r2SCAN+rVV10 run on AsTe3 in C2, monoclinic finished: cell volume per atom = 30 Å^3/atom
r2SCAN run on Ni2ZrAl in P63/mmc, hexagonal, ISPIN = 1 finished: cell volume per atom = 14 Å^3/atom